DFT results

crystal, space group, system, theory, calculated band gap E_g [eV]
Li₃CeSb₂, "P3̄m1, no. 164", [112̄0]–[11̄00] shear strain: +3.6%, B1WC, 0.49
Ti₂RuNi₂Si₅, "P4/mmm, no. 123", -, v2-sregTM, 0.00
Pt₅AuP, "P4/mmm, no. 123", -, AM05, 0.00
Sb₇O₅F₁₁, "C2, no. 5", under an applied pressure of 2.5 GPa, GW (G₀W₀@HSE06), 5.83